Within LAK on r²SCAN geometries, tungsten-doped rutile GeO2 (P42/mnm), 2.08% Ge-site substitution, 7.5×10²⁰ cm⁻³ (periodic array of neutral dopants, at the undoped r2SCAN lattice, site symmetry mmm, no spin-orbit coupling) (remark: not checked against measurements; another form is close in energy, and other methods may prefer it) is found to have a magnetic moment per dopant of 1.98 μB, a magnetic moment on W of 1.53 μB and a magnetic moment on W's neighbors of 0.04 μB.
Within LAK on r²SCAN geometries, MgZnO2 (Pmc2₁) with 12.5% Ce substitution for Zn (2.6×10²¹ cm⁻³) (ordered alloy, periodic array of neutral dopants, at the undoped r2SCAN lattice, no spin-orbit coupling) (remark: not checked against measurements) is found to have a magnetic moment per dopant of 1.15 μB, a magnetic moment on Ce of 1.05 μB and a magnetic moment on Ce's neighbors of -0.04 μB.
Within r2SCAN meta-GGA, rutile GeO2 (P42/mnm) with a 6.25% Ta fraction on the Ge sublattice (2.2×10²¹ cm⁻³) (periodic array of neutral dopants, at the undoped r2SCAN lattice, no spin-orbit coupling) (remark: not checked against measurements; dopant states pin the Fermi level, so the carrier count is an estimate) is found to have a magnetic moment per dopant of 0.92 μB, a magnetic moment on Ta of 0.64 μB and a magnetic moment on Ta's neighbors of -0.05 μB.
MgZnO2 (Pmc2₁) with 6.25% Mo substitution for Mg (1.3×10²¹ cm⁻³) (ordered alloy, periodic array of neutral dopants, at the undoped r2SCAN lattice, site symmetry 1, no spin-orbit coupling) was studied in LAK on r²SCAN geometries (remark: not checked against measurements; another form is close in energy, and other methods may prefer it), where its magnetic moment per dopant equals 3.02 μB, its magnetic moment on Mo equals 2.38 μB and its magnetic moment on Mo's neighbors equals 0.26 μB.
Within TASK on r²SCAN geometries, SiC (polytype 4H, P63mc) with 3.8×10²⁰ cm⁻³ of Bi impurities at 0.781% occupancy of the C sublattice (periodic array of neutral dopants, site beside 4 Si (hexagonal), at the undoped r2SCAN lattice, site symmetry 3m, no spin-orbit coupling) (remark: not checked against measurements; another form is close in energy, and other methods may prefer it; its carriers are neither clearly free nor bound) is found to have a magnetic moment per dopant of 0.63 μB, a magnetic moment on Bi of 0.01 μB and a magnetic moment on Bi's neighbors of 0.06 μB.
Within TASK on r²SCAN geometries, ZnSe (F-43m) with Ga on 6.25% of the Zn sites (1.4×10²¹ cm⁻³) (periodic array of neutral dopants, at the undoped r2SCAN lattice, no spin-orbit coupling) (remark: not checked against measurements; its carriers are neither clearly free nor bound) is found to have a magnetic moment per dopant of 1 μB, a magnetic moment on Ga of 0.36 μB and a magnetic moment on Ga's neighbors of 0.31 μB.
Within r2SCAN meta-GGA, MgZnO2 (Pmc2₁) with 6.25% W substitution for Zn (1.3×10²¹ cm⁻³) (ordered alloy, periodic array of neutral dopants, at the undoped r2SCAN lattice, site symmetry 1, no spin-orbit coupling) (remark: not checked against measurements; another form is close in energy, and other methods may prefer it) is found to have a magnetic moment per dopant of 2 μB, a magnetic moment on W of 1.39 μB and a magnetic moment on W's neighbors of 0.13 μB.
O-substituted 3C-SiC (F-43m) at a doping level of 3.0×10²¹ atoms/cm³ (6.25% of Si lattice positions) (periodic array of neutral dopants, at the undoped r2SCAN lattice, site symmetry mm2, no spin-orbit coupling) was studied in LAK on r²SCAN geometries (remark: not checked against measurements), where its magnetic moment per dopant equals 2 μB, its magnetic moment on O equals 0.13 μB and its magnetic moment on O's neighbors equals 0.82 μB.